| Compound | Space group | System | Method | Result |
|---|---|---|---|---|
| Ba$_2$InF$_7$ | C2/c, monoclinic | - | r2SCAN | formation enthalpy -3.6 eV/atom |
| Ni2FeSbO6 | R3 | - | r2SCAN+U | largest atomic magnetic moment 3.92 μ_B; net magnetization 0.11 T; energy of the lowest non-ferromagnetic order relative to the ferromagnetic state -61 meV per magnetic atom |
| NiP2Se7 | C2/c | - | r2SCAN+rVV10 | formation enthalpy 0.0 eV/atom |
| CeReCl$_7$ | P4$_2$/mmc, tetragonal | - | HSE06 | mean atomic volume 35 Å3/atom |
| LiBiS$_2$ | P$\bar{3}$m1, trigonal | - | mBJ | calculated E$_g$^dir − E$_g$ (mBJ) 0.02 eV |
| V$_4$Fe$_8$Ga$_3$Si | Pm$\bar{3}$m, cubic | double counting: fixed, bands: pbesol, kelvin: 600 | PBEsol+DMFT at 600 K with a fixed double counting, paramagnetic | paramagnetic DMFT band gap 0.0 eV; DMFT mass enhancement 1.62; DMFT Sommerfeld coefficient C$_{el}$/T per formula unit 50.0 mJ/(mol K²); maximum single-axis long-lived local moment of the paramagnetic phase from DMFT 0.33 μ_B; highest DMFT-calculated instantaneous local moment along the quantization axis 1.78 μ_B |
| LiMgGe3N5 | Cc | no spin | r2SCAN | mean atomic volume 11 Å3/atom |
| BeB$_2$O$_4$ | R$\bar{3}$, rhombohedral | - | HSE06 | calculated E$_g$^dir 9.61 eV |
| Na$_2$WTcO$_6$ | P2$_1$/c, monoclinic | - | HSE06 | calculated band gap 1.1 eV |
| CrSi$_2$O$_5$ | C2/m, monoclinic | - | derived from the RPA on the spins' coupling (on r2SCAN+U's orbitals) | E$_{FM}$ − E$_{AFM}$ for the lowest antiparallel configuration (RPA) 156 meV per magnetic atom |
| TiTc | Pm-3m | (100) surface | r2SCAN | surface energy σ 2.8 J m⁻² |
| La2Fe2GaGe3 | P1 | u: 5.4, j: 0.68, double counting: fixed, bands: r2scan, kelvin: 500 | r2SCAN+DMFT at 500 K with U = 5.4 eV, J = 0.68 eV and a fixed double counting, paramagnetic | paramagnetic DMFT band gap 0.0 eV; maximum single-axis long-lived local moment of the paramagnetic phase from DMFT 0.76 μ_B; highest DMFT-calculated instantaneous local moment along the quantization axis 1.92 μ_B |
| MnScN2 | P-3m1 | - | r2SCAN | calculated density 5.37 g cm⁻³; energy relative to the most stable decomposition products 309 meV atom⁻¹; E$_{coh}$ 5.28 eV/atom |
| ordered CaTe$_{0.25}$Se$_{0.75}$ | R$\bar{3}$m, rhombohedral | - | derived from diffusion Monte Carlo on cohesion (with LDA's fixed nodes) and from the RPA on formation and cohesion (on r2SCAN's orbitals) | RPA underestimation of the cohesive energy 0.33 eV/atom |
| Ti$_7$Ge | Ama2, orthorhombic | - | r2SCAN | magnetic moment per atom 0.0 μB/atom |
| V3Fe3Sn4 | R3m | - | r2SCAN | mean atomic volume 17 Å3/atom |